DFT results

[HSE06] HfV6Ga6 (space group Immm), neutral Ga vacancy (13-fold site), 26-atom cell: density of states within about 0.4 eV of the Fermi level = 0.611 states/eV per atom
[rVV10] SnTeS4 (space group Pmn21, orthorhombic): hole mass (harmonic mean over directions) = 0.747 m_e
[PET-MAD-S 1.6 (machine-learned potential)] Nb3Ru4Al (space group P4/mmm, tetragonal): elastic constant C44 = 67.64 GPa, Poisson's ratio (Hill average) = 0.329, longitudinal speed of sound in a polycrystal = 5.447 km/s, transverse speed of sound in a polycrystal = 2.752 km/s, elastic Debye temperature = 369.9 K
[HSE06] full-Heusler HfNi2Sn, (110) surface, 8.8 Å thick: computed band gap = 0.00 eV [measured: bulk HfNi2Sn (Heusler, Fm-3m): band gap = 0 eV (a metal, no gap)]
[HSE06] filled beta-Mn-type Mo3Pd2N, (001) surface, 10.2 Å thick: work function = 4.23 eV
[r²SCAN] Ca5Au2 (space group C2/c), (001) surface, 11.4 Å film: density of states within about 0.2 eV of the Fermi level = 0.757 states/eV per atom
[GFN1-xTB (tight binding)] ordered Zr0.5Ti0.5Se2 (space group P2/m, monoclinic), Bi substituting for Ti (Bi(Ti)), 1 out of 4: density of states within about 0.4 eV of the Fermi level = 0.850 states/eV per atom
[r2SCAN+rVV10] Sc6Co3As2P (space group C2): formation energy = -0.88 eV per atom